Calculated properties

At the LDA level, AlInSe$_{3}$ in R32, #155 shows a formation energy of -0.6 eV atom⁻¹.